Computed values

TiNbMo2N4 (space group #8), under 3 GPa by DFT (PBE) => calculated band gap 0.00 eV